Compound & System & Functional & Remark & Electron-impact TICS at 8 eV [Å²] & Electron-impact TICS at 10 eV [Å²] & Electron-impact TICS at 12 eV [Å²] & Electron-impact TICS at 15 eV [Å²] & Electron-impact TICS at 20 eV [Å²] & Electron-impact TICS at 30 eV [Å²] \\
\hline
gaseous Co(CO) & name: carbonylcobalt & binary-encounter-Bethe (BEB) theory on Hartree-Fock orbitals with an ωB97M-V threshold & not checked against measurements; Hartree-Fock's electronic state may differ from DFT's; spin-contaminated & 0.312 & 0.856 & 1.32 & 1.90 & 2.78 & 4.26 \\
gaseous ZnMe(NEtMe) & name: (ethylmethylamido)(methyl)zinc & binary-encounter-Bethe (BEB) theory on Hartree-Fock orbitals with an ωB97M-V threshold & not checked against measurements & 0.113 & 0.555 & 1.10 & 2.48 & 5.88 & 10.9 \\
gaseous InEt(hmds) & name: (bis(trimethylsilyl)amido)(ethyl)indium & binary-encounter-Bethe (BEB) theory on Hartree-Fock orbitals with an ωB97M-V threshold & not checked against measurements & 0.238 & 0.699 & 1.66 & 4.53 & 12.6 & 23.8 \\
gaseous ZrCpF2 & name: (cyclopentadienyl)difluorozirconium & binary-encounter-Bethe (BEB) theory on Hartree-Fock orbitals with an ωB97M-V threshold & not checked against measurements; Hartree-Fock's electronic state may differ from DFT's & 0.186 & 0.541 & 1.38 & 2.48 & 5.30 & 10.1 \\
gaseous Ga(NMe2)2 & name: bis(dimethylamido)gallium & binary-encounter-Bethe (BEB) theory on Hartree-Fock orbitals with an ωB97M-V threshold & not checked against measurements & 0.0932 & 0.560 & 1.37 & 2.90 & 6.70 & 12.4 \\
gaseous LaF2 & name: lanthanum difluoride & binary-encounter-Bethe (BEB) theory on Hartree-Fock orbitals with an ωB97M-V threshold & not checked against measurements; Hartree-Fock's electronic state may differ from DFT's & 1.22 & 2.02 & 2.58 & 3.08 & 4.10 & 5.47 \\
gaseous Ru(dmae) & name: (2-dimethylaminoethoxo)ruthenium & binary-encounter-Bethe (BEB) theory on Hartree-Fock orbitals with an ωB97M-V threshold & not checked against measurements; Hartree-Fock's electronic state may differ from DFT's; a ground state's spin is unsure & 0.338 & 1.24 & 2.42 & 4.51 & 8.69 & 14.9 \\
gaseous Nb(NtBu) & name: (tert-butylimido)niobium & binary-encounter-Bethe (BEB) theory on Hartree-Fock orbitals with an ωB97M-V threshold & not checked against measurements; Hartree-Fock's electronic state may differ from DFT's & 0.605 & 1.68 & 2.92 & 5.07 & 9.15 & 14.5 \\
gaseous SiMe2(SiMe3) & name: dimethyl(trimethylsilyl)silicon & binary-encounter-Bethe (BEB) theory on Hartree-Fock orbitals with an ωB97M-V threshold & not checked against measurements & 0.325 & 0.823 & 1.60 & 3.47 & 8.65 & 15.7 \\
gaseous V(NH2)4 & name: tetraamidovanadium & binary-encounter-Bethe (BEB) theory on Hartree-Fock orbitals with an ωB97M-V threshold & not checked against measurements; its ionization threshold is unsure; Hartree-Fock's electronic state may differ from DFT's & 0.0472 & 0.455 & 1.16 & 2.54 & 5.45 & 9.64 \\
gaseous InHI & name: hydridoiodoindium & binary-encounter-Bethe (BEB) theory on Hartree-Fock orbitals with an ωB97M-V threshold & not checked against measurements & 0.00998 & 0.356 & 1.58 & 3.51 & 6.00 & 8.53 \\
gaseous 4-MeOC6H4NH2 & name: 4-methoxyaniline & binary-encounter-Bethe (BEB) theory on Hartree-Fock orbitals with an ωB97M-V threshold & not checked against measurements & 0.148 & 0.776 & 1.60 & 3.10 & 6.56 & 12.3 \\
gaseous SiH2(py) & name: dihydrido(pyridine)silicon & binary-encounter-Bethe (BEB) theory on Hartree-Fock orbitals with an ωB97M-V threshold & not checked against measurements & 0.536 & 1.53 & 2.64 & 4.64 & 7.82 & 12.5 \\
gaseous AlMe(NH3) & name: ammine(methyl)aluminium & binary-encounter-Bethe (BEB) theory on Hartree-Fock orbitals with an ωB97M-V threshold & not checked against measurements & 0.905 & 2.04 & 2.99 & 4.35 & 6.48 & 9.11 \\
gaseous GaH2(NMe3) & name: dihydrido(trimethylamine)gallium & binary-encounter-Bethe (BEB) theory on Hartree-Fock orbitals with an ωB97M-V threshold & not checked against measurements & 0.495 & 1.01 & 1.68 & 2.86 & 5.72 & 10.0 \\
gaseous InH(NMe3) & name: hydrido(trimethylamine)indium & binary-encounter-Bethe (BEB) theory on Hartree-Fock orbitals with an ωB97M-V threshold & not checked against measurements & 0.505 & 1.42 & 2.33 & 3.76 & 6.73 & 11.1 \\
gaseous Mn(MeCp) & name: (methylcyclopentadienyl)manganese & binary-encounter-Bethe (BEB) theory on Hartree-Fock orbitals with an ωB97M-V threshold & not checked against measurements; Hartree-Fock's electronic state may differ from DFT's & 0.390 & 1.54 & 2.73 & 4.35 & 7.67 & 12.5 \\
gaseous SiH2(OEt) & name: ethoxodihydridosilicon & binary-encounter-Bethe (BEB) theory on Hartree-Fock orbitals with an ωB97M-V threshold & not checked against measurements & 0.0232 & 0.341 & 0.624 & 1.45 & 3.64 & 7.08 \\
gaseous GeHMe2 & name: hydridodimethylgermanium & binary-encounter-Bethe (BEB) theory on Hartree-Fock orbitals with an ωB97M-V threshold & not checked against measurements & 0.0706 & 0.455 & 0.876 & 1.92 & 4.31 & 7.53 \\
gaseous Si(NMe2)3(NEtMe) & name: tris(dimethylamino)(ethylmethylamino)silane & binary-encounter-Bethe (BEB) theory on Hartree-Fock orbitals with an ωB97M-V threshold & not checked against measurements & 0.0455 & 0.619 & 1.76 & 4.30 & 11.7 & 23.4 \\
gaseous In(allyl)3 & name: tris(allyl)indium & binary-encounter-Bethe (BEB) theory on Hartree-Fock orbitals with an ωB97M-V threshold & not checked against measurements & 0.0727 & 1.13 & 2.43 & 5.04 & 10.5 & 18.6 \\
gaseous Li(MeCp) & name: (methylcyclopentadienyl)lithium & binary-encounter-Bethe (BEB) theory on Hartree-Fock orbitals with an ωB97M-V threshold & not checked against measurements & 0.103 & 1.18 & 2.15 & 3.79 & 7.13 & 11.8 \\
gaseous Hf(MeCp)Me & name: methyl(methylcyclopentadienyl)hafnium & binary-encounter-Bethe (BEB) theory on Hartree-Fock orbitals with an ωB97M-V threshold & not checked against measurements; Hartree-Fock's electronic state may differ from DFT's; spin-contaminated & 0.822 & 2.02 & 3.70 & 6.07 & 10.7 & 17.0 \\
gaseous Sb(vinyl) & name: vinylantimony & binary-encounter-Bethe (BEB) theory on Hartree-Fock orbitals with an ωB97M-V threshold & not checked against measurements & 0.0313 & 0.632 & 1.60 & 3.13 & 5.31 & 8.05 \\
gaseous Ir(C5Me5)(CO) & name: carbonyl(pentamethylcyclopentadienyl)iridium & binary-encounter-Bethe (BEB) theory on Hartree-Fock orbitals with an ωB97M-V threshold & not checked against measurements; Hartree-Fock's electronic state may differ from DFT's; a ground state's spin is unsure & 0.449 & 1.26 & 2.55 & 4.95 & 11.2 & 21.1 \\
gaseous Sc(NH2) & name: amidoscandium & binary-encounter-Bethe (BEB) theory on Hartree-Fock orbitals with an ωB97M-V threshold & not checked against measurements; its ionization threshold is unsure; Hartree-Fock's electronic state may differ from DFT's & 1.04 & 2.05 & 2.99 & 4.14 & 5.60 & 7.09 \\
gaseous Ru(dmbd) & name: (2,3-dimethylbutadiene)ruthenium & binary-encounter-Bethe (BEB) theory on Hartree-Fock orbitals with an ωB97M-V threshold & not checked against measurements; Hartree-Fock's electronic state may differ from DFT's & 1.04 & 2.38 & 4.09 & 6.74 & 11.7 & 18.3 \\
gaseous GeH3(NiPr2) & name: (diisopropylamino)germane & binary-encounter-Bethe (BEB) theory on Hartree-Fock orbitals with an ωB97M-V threshold & not checked against measurements & 0.0426 & 0.440 & 0.832 & 2.63 & 7.57 & 15.0 \\
gaseous Ta(NtBu)(NMe2) & name: (tert-butylimido)(dimethylamido)tantalum & binary-encounter-Bethe (BEB) theory on Hartree-Fock orbitals with an ωB97M-V threshold & not checked against measurements; Hartree-Fock's electronic state may differ from DFT's & 0.947 & 1.89 & 3.27 & 5.70 & 11.1 & 18.8 \\
gaseous SnEt2 & name: diethyltin & binary-encounter-Bethe (BEB) theory on Hartree-Fock orbitals with an ωB97M-V threshold & not checked against measurements & 0.102 & 0.893 & 1.86 & 3.55 & 7.23 & 12.1 \\
gaseous InMe(OAc) & name: (acetato)(methyl)indium & binary-encounter-Bethe (BEB) theory on Hartree-Fock orbitals with an ωB97M-V threshold & not checked against measurements & 0.0616 & 0.373 & 0.760 & 1.70 & 4.29 & 8.37 \\
gaseous MnCl & name: manganese monochloride & binary-encounter-Bethe (BEB) theory on Hartree-Fock orbitals with an ωB97M-V threshold & not checked against measurements; Hartree-Fock's electronic state may differ from DFT's & 0.0177 & 0.383 & 0.832 & 2.07 & 3.75 & 5.70 \\